First-principles data

We ran DFT-LDA on Pd2Au2In3Sn (No. 38) (+2.4% uniaxial strain along [001]) and found that its mean atomic volume is 19.0 Å³ per atom.

When ordered InP0.25As0.75 (No. 215) (-0.8% uniaxial strain along [111]) is calculated with HSE06 hybrid DFT, the calculated energy band gap is 0.42 eV.

We ran DFT (PBEsol) on ordered W0.5Mo0.5 (No. 12) (+1% uniaxial strain along [010]) and found that its lattice parameter a is 5.421 angstrom, its length of lattice vector b is 17.94 angstrom, its unit-cell edge length c is 2.718 angstrom, its ρ is 14.92 g/cm³, its average nearest-neighbor distance is 2.710 angstrom and its distance from tungsten to the closest atom in its first coordination shell is 2.711 angstrom.

When CsLaCl4 (No. 166) (at 4.5 GPa) is calculated with DFT (PBEsol), the calculated smallest direct gap is 4.529 eV.

When NaW7 (No. 115) (-1.5% biaxial strain in the (110) plane) is calculated with DFT (PBE), the strain perpendicular to the (110) plane is 1.802 %.

When PbCdSeTe (R3m) (+1.6% uniaxial strain along [0001]) is calculated with DFT-LDA, the energy relative to the unstrained structure is 1.040 meV per atom and the uniaxial stress (+ tensile, − compressive) is 0.781 GPa.

When BaTiO2S (Pmm2) (-1.6% biaxial strain in the (010) plane) is calculated with DFT (PBE), the mean atomic volume is 17.8 Å³ per atom.

We ran DFT-LDA on hexagonal close-packed silver (started as hcp) and found that its bulk modulus K is 133 GPa. Experiment gives Ag (Fm-3m) a bulk modulus of 103.6 GPa (single crystal, from (C11+2C12)/3, ultrasonic).

We ran GLLB-SC on PI3 (P63) and found that its calculated smallest direct gap is 3.310 eV.

When Hf2TiVO8 (No. 111) is calculated with PBEsol+U, the highest spin magnetic moment among all atomic sites is 1.007 μB.

We ran DFT (PBE) on ordered Hf0.5Ti0.5O2 (No. 4) and found that its lattice parameter a is 5.006 angstrom, its length of lattice vector b is 5.061 angstrom, its unit-cell edge length c is 5.189 angstrom, its ρ is 7.438 g/cm³, its average nearest-neighbor distance is 1.993 angstrom and its β (conventional cell) is 99.64 degrees. Experimentally, Hf0.5Ti0.5O2 (Pbcn) has a density of 7.21 g/cm³.

We ran DFT (PBEsol) on WFe (Cmmm) (+2% uniaxial strain along [001], other dimensions held) and found that its D(E) averaged from about 0.4 eV below to about 0.4 eV above E_F is 0.806 states/eV per atom, its highest spin magnetic moment among all atomic sites is 1.988 μB, its energy relative to the unstrained structure is 5.743 meV per atom and its uniaxial stress (+ tensile, − compressive) is 6.977 GPa.

We ran PBE+D3(BJ) on BiSb3S6 (No. 160) and found that its ρ is 5.292 g/cm³, its average nearest-neighbor distance is 2.720 angstrom, its lattice parameter a is 3.912 angstrom, its unit-cell edge length c is 54.46 angstrom and its mean radius of the first coordination shell around the sulfur site is 2.787 angstrom.

We ran r2SCAN+rVV10 on 1T-TaSe2 (P-3m1) (-1.5% biaxial strain in the (0001) plane) and found that its D(E) averaged from about 0.2 eV below to about 0.2 eV above E_F is 0.473 states/eV per atom, its ⟨v_F⟩ is 5.635 10⁵ m/s, its energy relative to the unstrained structure is 5.585 meV per atom and its average of the two in-plane principal stresses (tension taken as positive) is -2.681 GPa.

When InN (indium nitride) (No. 187) is calculated with DFT (PBE), the ρ is 7.941 g/cm³, the average nearest-neighbor distance is 2.385 angstrom, the lattice parameter a is 3.253 angstrom, the unit-cell edge length c is 2.940 angstrom and the minimum pair distance r_min around In sites is 2.385 angstrom. In experiments on InN (hexagonal, P63mc), the density is 6.88 g/cm³ (298 K).

We ran MACE-MPA-0 (machine-learned potential) on Sr2YRuO6 (strontium yttrium ruthenate) (No. 148) and found that its enthalpy of formation is -2.58 eV/atom.

We ran PET-OMat-S (machine-learned potential) on Al6PAs5 (No. 6) (-4.5% biaxial strain in the (001) plane, other dimensions held) and found that its energy relative to the unstrained structure is 55.39 meV per atom and its average of the two in-plane principal stresses (tension taken as positive) is -9.408 GPa.

When CrTiSiN (R3m) (+1% biaxial strain in the (0001) plane) is calculated with DFT (PBEsol), the total magnetic moment per atom is 0.20 μB/atom.

We ran BLYP on PtCuAl2 (P4mm) and found that its enthalpy of formation is -0.38 eV/atom.

We ran HSEsol on an ultrathin sheet of Pt3GeSe4 (remark: doubtful) and found that its ionization potential is 6.17 eV.

When CdCu3S2Se2 (P3m1) is calculated with PET-OMAD-S (machine-learned potential), the bulk modulus K is 73 GPa.

When Sb2WO6 (No. 41) is calculated with DFT-LDA (remark: doubtful), the m_e* is 1.34 m₀.

When PdCuSn2 (No. 58) is calculated with DFT (PBE), the enthalpy of formation is -0.27 eV/atom.

When RuCoSi4 (No. 123) is calculated with r2SCAN meta-GGA, the enthalpy of formation is -0.35 eV/atom.